DFT results

compound	symmetry	case	functional	in-plane ρλ product [10⁻¹⁶ Ω m²]	ρλ along the c-axis [10⁻¹⁶ Ω m²]
alpha-Zr	P63/mmc	at 2 GPa	DFT-PBEsol	14.07	9.164